DFT results

crystal & space group & functional & result \\
\hline
IrGe2 & #58 & DFT-r2SCAN & states at the Fermi level per eV per atom of its element (Ir 5d) 0.29; states at the Fermi level per eV per atom of its element (Ge 4s) 0.032; states at the Fermi level per eV per atom of its element (Ge 4p) 0.36 \\
CaAu2Zn2Ga & #164 & DFT-r2SCAN & mean Bader charge (Ca) 1.45 e; mean Bader charge (Au) -1.12 e; mean Bader charge (Zn) 0.25 e; mean Bader charge (Ga) 0.29 e \\
La3PTe2 & C2/c & r2SCAN+rVV10 & mean Bader basin volume (La) 24.0 Å³; mean Bader basin volume (P) 34.5 Å³; mean Bader basin volume (Te) 41.6 Å³ \\
TbSF & #129 & r2SCAN shifted to the HSE06 gap & refractive index at long wavelengths 2.32; electronic permittivity 5.36; refractive index at 589 nm 2.42; birefringence at long wavelengths 0.186; birefringence at 589 nm 0.244; onset of direct absorption at 1 per μm 2.62 eV \\
NbSbSe4 & #12 & r2SCAN+rVV10 & nearest neighbours (Nb–Se) 2.58 Å; nearest neighbours (Sb–Se) 2.77 Å \\
Pb3(XeF2)11(PF6)6 & #12 & r2SCAN+rVV10 shifted to the HSE06 gap & refractive index at long wavelengths 1.63; electronic permittivity 2.66; refractive index at 589 nm 1.66; birefringence at long wavelengths 0.067; birefringence at 589 nm 0.078; Abbe number 28 \\
Mg6NiCoO8 & P4/mmm & r2SCAN+U & electron effective mass 43.00 m_e \\
Sr3GaRhO6 & #167 & r2SCAN shifted to the HSE06 gap & onset of direct absorption at 1 per μm 4.19 eV; calculated onset above band gap 0.27 eV; onset of direct absorption at 10 per μm 4.52 eV; direct absorption at 589 nm 0.00 per μm; efficiency of an ideal solar cell 0.5 μm thick by direct absorption 0.0 % \\
Hf2RhGe & #11 & DFT-r2SCAN & mean Bader charge (Hf) 1.61 e; mean Bader charge (Rh) -1.86 e; mean Bader charge (Ge) -1.35 e \\
Sr3OsN3 & #176 & DFT-r2SCAN & largest spin moment within a sphere 0.55 μB \\
Ag2AuGeTe4 & #121 & r2SCAN+rVV10 & nearest neighbours (Ge–Te) 2.63 Å; nearest neighbours (Au–Te) 2.70 Å; nearest neighbours (Ag–Te) 2.73 Å \\
C13H14N2O6S & P-1 & r2SCAN+rVV10 shifted to the HSE06 gap & refractive index at 589 nm (at 22° from c) 1.56; refractive index at 589 nm (at 17° from a) 1.91; refractive index at 589 nm (at 15° from b) 1.96 \\